DFT results

* BaCaZnTe₃ in No. 63, +6.75% shear strain between [001] and [100]: r2SCAN meta-GGA energy relative to the unstrained cell 9.541 meV/atom, shear stress 1.337 GPa
* SO₃ in No. 14, +3% biaxial strain in the (010) plane, other dimensions held: r2SCAN+rVV10 energy relative to the unstrained cell 1.968 meV/atom, mean in-plane stress, positive in tension 0.706 GPa
* Ga₂Se₂Te in No. 109, +4.5% biaxial strain in the (100) plane: DFT (PBEsol) energy relative to the unstrained cell 17.44 meV/atom, mean in-plane stress, positive in tension 2.082 GPa
* KBa2BiO5 in Immm, -1% biaxial strain in the (010) plane: DFT (PBEsol) energy relative to the unstrained cell 2.007 meV/atom, mean in-plane stress, positive in tension -1.750 GPa
* D019 WCo3 in P63/mmc, -2% uniaxial strain along [0001]: PET-OMat-S (machine-learned potential) energy relative to the unstrained cell 6.522 meV/atom, uniaxial stress, positive in tension -9.101 GPa
* CaMg₂Ag₂ in No. 139, +1% biaxial strain in the (100) plane: DFT (PBEsol) (remark: doubtful: the k-mesh, or the interpolation on it, may be too coarse) energy relative to the unstrained cell 0.890 meV/atom, mean in-plane stress, positive in tension 0.554 GPa
* IrPdCuAl in No. 216, +0.5% uniaxial strain along [110]: MACE-MPA-0 (machine-learned potential) energy relative to the unstrained cell 0.184 meV/atom, uniaxial stress, positive in tension 0.867 GPa
* γ-Si₃N₄, +2.4% uniaxial strain along [001], other dimensions held: r2SCAN meta-GGA energy relative to the unstrained cell 7.704 meV/atom, uniaxial stress, positive in tension 12.68 GPa
* HgZn₃Se₂Te₂ in No. 160, +2% uniaxial strain along [1-100], other dimensions held: r2SCAN meta-GGA energy relative to the unstrained cell 2.730 meV/atom, uniaxial stress, positive in tension 1.578 GPa
* Cd3HgS2Te2 in P3m1, +2% uniaxial strain along [0001]: DFT (PBEsol) energy relative to the unstrained cell 2.172 meV/atom, uniaxial stress, positive in tension 1.206 GPa
* InGa₃Sb₃As in No. 25, +1.5% uniaxial strain along [100], other dimensions held: MACE-MPA-0 (machine-learned potential) energy relative to the unstrained cell 1.647 meV/atom, uniaxial stress, positive in tension 1.175 GPa
* AuGaTe₂ in No. 122, +2.4% uniaxial strain along [110]: MACE-MPA-0 (machine-learned potential) energy relative to the unstrained cell 2.258 meV/atom, uniaxial stress, positive in tension 0.968 GPa
* Al3P2As in I-4m2, -0.5% biaxial strain in the (110) plane: DFT (PBEsol) energy relative to the unstrained cell 0.420 meV/atom, mean in-plane stress, positive in tension -0.605 GPa
* SiSn in No. 187, -0.8% biaxial strain in the (0001) plane: r2SCAN meta-GGA energy relative to the unstrained cell 1.722 meV/atom, mean in-plane stress, positive in tension -1.298 GPa
* Sn₂GeSi₅ in No. 111, +3% uniaxial strain along [110]: r2SCAN meta-GGA energy relative to the unstrained cell 8.229 meV/atom, uniaxial stress, positive in tension 3.660 GPa
* zinc-blende ZnSe in F-43m, +2% biaxial strain in the (110) plane: Stillinger-Weber (force field) energy relative to the unstrained cell 6.038 meV/atom, mean in-plane stress, positive in tension 2.137 GPa
* AgCNS in No. 58, +0.75% biaxial strain in the (001) plane: MACE-MPA-0 (machine-learned potential) energy relative to the unstrained cell 0.231 meV/atom, mean in-plane stress, positive in tension 0.225 GPa
* 8H-SiC in P63mc, +3% uniaxial strain along [1-100]: Tersoff (force field) energy relative to the unstrained cell 12.74 meV/atom, uniaxial stress, positive in tension 13.08 GPa
* InO in No. 139, +2% biaxial strain in the (001) plane, other dimensions held: PET-OMAD-S+D3(BJ) (machine-learned potential) energy relative to the unstrained cell 8.915 meV/atom, mean in-plane stress, positive in tension 3.825 GPa
* ZnAl₂Se₄ in No. 111, +1.5% uniaxial strain along [110], other dimensions held: HSE06 hybrid DFT energy relative to the unstrained cell 1.865 meV/atom, uniaxial stress, positive in tension 1.691 GPa
* Ba3Au2Zn2As4 in P-3m1, +3% uniaxial strain along [1-100]: r2SCAN+D4 energy relative to the unstrained cell 6.231 meV/atom, uniaxial stress, positive in tension 2.609 GPa
* InAl₂PAs₂ in No. 119, -3% uniaxial strain along [110]: DFT-LDA energy relative to the unstrained cell 4.427 meV/atom, uniaxial stress, positive in tension -1.936 GPa
* NaCuC₂ in No. 123, +1% uniaxial strain along [100]: DFT (PBEsol) energy relative to the unstrained cell 0.195 meV/atom, uniaxial stress, positive in tension 0.367 GPa
* Ga₂NP in No. 160, +1.5% biaxial strain in the (0001) plane: DFT (PBEsol) energy relative to the unstrained cell 4.890 meV/atom, mean in-plane stress, positive in tension 3.266 GPa